- ZrVSi₂ [Pmn2₁, No. 31]: LDA longest Zr–X distance (X = first-shell neighbor) 2.892 angstrom
- ZrRuCo₅Ge₆ [Cmm2, No. 35], (010) in-plane biaxial strain of -1.5%: PBEsol longest Zr–X distance (X = first-shell neighbor) 3.219 angstrom, out-of-plane strain normal to (010) 1.148 %
- ZrNb2TaSi8 [C222], +1.2% biaxial strain in the (001) plane: r²SCAN longest Zr–X distance (X = first-shell neighbor) 3.306 angstrom, out-of-plane strain normal to (001) -0.608 %
- ZrTi3Si4 [Cmc21], -3% biaxial strain in the (100) plane: r²SCAN longest Zr–X distance (X = first-shell neighbor) 2.769 angstrom, out-of-plane strain normal to (100) 2.135 %
- ZrTiO4 [Pmma], +1.5% uniaxial strain along [010]: PBEsol longest Zr–X distance (X = first-shell neighbor) 2.188 angstrom, average transverse strain -0.512 %
- ZrHf7Si8 [Pmmm], at 8 GPa: r²SCAN longest Zr–X distance (X = first-shell neighbor) 2.979 angstrom, volumetric change -6.633 %
- HfZrNb₂N₄ [Pmmm, No. 47], (100) in-plane biaxial strain of +1.5%: PBE longest Zr–X distance (X = first-shell neighbor) 2.281 angstrom, out-of-plane strain normal to (100) -1.363 %
- Pb3ZrNb2O9 [Cmmm]: r²SCAN longest Zr–X distance (X = first-shell neighbor) 2.097 angstrom
- orthorhombic perovskite SrZrO₃ [Pnma, No. 62], uniaxial [010] strain of +1.5%: PBEsol longest Zr–X distance (X = first-shell neighbor) 2.116 angstrom, average transverse strain -0.374 %
- Pb₃ZrTi₂O₉ [Pmm2, No. 25]: PBEsol longest Zr–X distance (X = first-shell neighbor) 2.307 angstrom
- Hf₅ZrN₆ [P2/m, No. 10], (001) in-plane biaxial strain of +1%: r²SCAN longest Zr–X distance (X = first-shell neighbor) 2.321 angstrom, out-of-plane strain normal to (001) -0.803 %
- Hf3ZrS7Se [Cm], +2.4% uniaxial strain along [010]: PBE+D3(BJ) longest Zr–X distance (X = first-shell neighbor) 2.694 angstrom, average transverse strain -0.432 %
- HfZrTi₂O₈ [C222, No. 21], uniaxial [001] strain of +0.8%: PBEsol longest Zr–X distance (X = first-shell neighbor) 2.158 angstrom, average transverse strain -0.334 %
- ZrTi₃Si₃Ge [Pm, No. 6], (001) in-plane biaxial strain of -2.4%: r²SCAN longest Zr–X distance (X = first-shell neighbor) 2.949 angstrom, out-of-plane strain normal to (001) 2.221 %
- Hf₃ZrO₈ [Amm2, No. 38], uniaxial [001] strain of +1%: PBEsol longest Zr–X distance (X = first-shell neighbor) 2.070 angstrom, average transverse strain -0.107 %
- Sr₄ZrTi₃O₁₂ [Pmmm, No. 47], (010) in-plane biaxial strain of +1%: r²SCAN longest Zr–X distance (X = first-shell neighbor) 2.079 angstrom, out-of-plane strain normal to (010) -0.634 %